Calculated properties

PBEsol+D3 gives LiInGeS4 (I-4) a calculated smallest direct gap of 2.579 eV. CAM-B3LYP gives Rb2Li2ZrSe4 (C222) a calculated smallest direct gap of 6.084 eV. LDA gives CsKZn2P2 (P-3m1) (using the CsKZn2As2 cell parameters) a calculated smallest direct gap of 0.529 eV. HSE06 predicts that CuScTe2 (I-42d) has a calculated smallest direct gap of 2.007 eV.